Calculated properties

At the DFT-r2SCAN level, Ag2Pd2SnSb (P4mm) shows an atomic volume of 18.9 A^3/atom.
According to MACE-MPA-0 (machine-learned potential), In2Ni3Sb (P6/mmm) has an atomic volume of 17.5 A^3/atom.